Calculated properties

crystal  space group  method  computed smallest direct gap [eV]
Ga2 O6 U1  Cm  r²SCAN+rVV10  2.39
Cs2SnCl4  Fmm2  HSE  2.50
Ba2CuO2At  Pmmn  HSE  3.43
potassium metasilicate  Cmcm  HSE  5.68